Formula & Space group & Case & Functional & Remark & Result \\
\hline
orthorhombic CaMgAuIn(010) surface & Cmc2₁, #36 & 10.4 Å thick & TM & - & E_vac − E_F 2.87 eV \\
tetragonal Ir₃Si & I4/mcm, #140 & Pb_Si, 1/8 substitution & DFT-PBEsol & - & near-Fermi-level density of states (DOS, window half-width ≈ 0.4 eV) 0.606 states/eV per atom \\
HgGaTeI & - & nanosheet & r2SCAN+rVV10 & doubtful & VBM depth below vacuum 5.74 eV \\
rhombohedral Pt₂PdNi₄(112̄0) surface & R3m, #160 & 5.3 Å thick & DFT-PBEsol & - & net spin moment 0.58 μB/atom \\
rhombohedral Pb₄GeTe₅(112̄0) surface & R3̄m, #166 & 4.5 Å thick & DFT-HSE06 & - & EA 3.49 eV \\
KLi2SbSe4 & I-42m & (100) surface, 3.5 Å film & HSE12 & - & EA 3.40 eV \\
monoclinic Sn₃S₃Se₂Te & Cm, #8 & nanosheet, layer count 1 & HSE06+D3 & doubtful & EA 5.29 eV \\
tetragonal TiNiCu₂(101) surface & P4/nmm, #129 & 8.8 Å thick & DFT-r2SCAN & - & E_vac − E_F 4.59 eV \\
Ta₆Ru₅Rh & - & film with its surfaces parallel to the (100) planes, thickness ≈ 12 Å, indexed as {110} in the underlying tetragonal cell, Mn substituted for the outermost Ru & DFT-r2SCAN & - & net spin moment 0.42 μB/atom \\
ScNbGe & - & (001) film, about 7 Å thick (on the ordered crystal's own axes), with La for the outermost Sc & DFT-HSE06 & - & near-Fermi-level density of states (DOS, window half-width ≈ 0.2 eV) 0.771 states/eV per atom \\
CaGa2As2O7 & R32 & - & HSE06+BSE & - & E_B of the lowest-lying direct exciton 1.086 eV; energy of the first bright exciton 4.365 eV; refractive index at λ = 589 nm from the Bethe–Salpeter equation 1.918 \\
SbTe & P-3m1 & P substituting for Sb (site 2 of 3), 1 in 24 & vdW-DF3-opt1 & - & substitutional energy 0.82 eV \\